crystal  symmetry  case  method  remark  result
BaSrZrTiO<sub>6</sub>  Pmmm, No. 47  under an applied pressure of 6 GPa  PET-OMat-S (machine-learned potential)  -  cell volume per atom 13.3 Å^3/atom
SnGeO4  Pnc2  +3% biaxial strain in the (001) plane  DFT (PBEsol)  -  ΔE vs. the undeformed cell 20.38 meV/atom; ⟨σ<sub>∥</sub>⟩ (tension positive) 10.38 GPa
Bi<sub>2</sub>O<sub>2</sub>Se  I4/mmm, No. 139  +3.6% biaxial strain parallel to (110), zero out-of-plane strain  GLLB-SC  -  computed band gap E<sub>g</sub> 1.42 eV
GaAlP<sub>2</sub>  P3m1, No. 156  uniaxial strain ε = -0.8% along [0001]  DFT (PBE)  -  cell volume per atom 20.8 Å^3/atom
NaLiTaNbO<sub>6</sub>  C2, No. 5  -  SevenNet-l3i5 (machine-learned potential)  -  cell volume per atom 13.5 Å^3/atom
Bi<sub>4</sub>SeS  P-3m1, No. 164  -  r²SCAN+rVV10  doubtful: it includes the strain energy of another functional's geometry  formation energy per atom -0.18 eV per atom
Na<sub>4</sub>SSe  P4/mmm, No. 123  +2% biaxial strain parallel to (001), zero out-of-plane strain  PET-MAD-S 1.6 (machine-learned potential)  without LO-TO splitting  highest-frequency Γ mode without LO–TO splitting 233 cm^-1
Li<sub>4</sub>LaNbN<sub>4</sub>  P2/m, No. 10  -  DFT (PBEsol)  -  computed minimum direct band gap 0.934 eV